We ran PBE on SnAu$_2$Te$_3$ (Imm2) and found that its volume per atom is 34.7 A^3/atom.
When PdFe$_2$MnB$_2$ (Cmm2) is calculated with PBEsol, the volume per atom is 9.5 A^3/atom.
When SnZrPb$_2$O$_6$ (P4mm) is calculated with r²SCAN, the volume per atom is 14.2 A^3/atom.
We ran r²SCAN on SnGeSi (Imm2) (biaxial ε$_∥$ = -0.8%, (100) plane) and found that its DOS within ~0.2 eV of E$_F$ is 0.037 states/eV per atom, its energy relative to the unstrained structure is 1.700 meV/atom and its average in-plane normal stress (+ tensile, − compressive) is -1.259 GPa.
Experimentally, SrSnO3 (orthorhombic, Pnma) has a density of 6.56 g/cm³ (powder, X-ray density). We ran PBE on strontium stannate (SrSnO$_3$) (Imma) and found that its lattice parameter a is 5.792 Å, its lattice constant b is 8.160 Å, its lattice constant c is 5.837 Å, its theoretical density is 6.123 g/cc, its average nearest-neighbor distance ⟨d$_{NN}$⟩ is 2.173 Å and its shortest bond length from O to its first coordination sphere is 2.088 Å.
We ran GFN1-xTB (tight binding) on ordered W$_{0.5}$Mo$_{0.5}$Se$_2$ (P$\bar{6}$m2) (biaxial ε$_∥$ = +0.75%, (0001) plane) and found that its energy relative to the unstrained structure is 1.226 meV/atom and its average in-plane normal stress (+ tensile, − compressive) is 1.320 GPa.
When NbTaLu$_2$O$_8$ (P2) (biaxial ε$_∥$ = +1.2%, (010) plane) is calculated with PBE, the maximum distance from Nb to its first-shell neighbors is 1.989 Å and the strain along the (010) plane normal is -1.780 %.
We ran GW (G₀W₀@PBEsol) on PdLi$_2$O$_2$ (Immm) (-2.25% uniaxial deformation along [010], cell otherwise fixed) and found that its calculated lowest direct bandgap is 3.439 eV.